DFT results

r²SCAN+rVV10 run on EtNH2 adsorbed on amorphous SiO2 with 4.1 OH per nm², coverage 0.69 per nm², intact (remark: one small patch, and a learned potential made the glass; the surface is metastable, as it has a lower form) finished: deformation energy of the surface = 0.38 eV, adsorbate strain energy (distortion/interaction analysis) = 0.01 eV, interaction energy between the distorted adsorbate and distorted surface = -1.51 eV, nonlocal dispersion contribution to the adsorption energy = -0.26 eV